Task: estimate the rev-vdW-DF2 result for NiCp(NO) adsorbed on Ni/Si-terminated NiSi(111) precovered with 2.6 Si per nm² (1.16 nm² cell) (remark: an adsorbed state may be short-lived).
Answer: Ni-N bond length within the adsorbate 1.98 Å and N-O bond length within the adsorbate 1.46 Å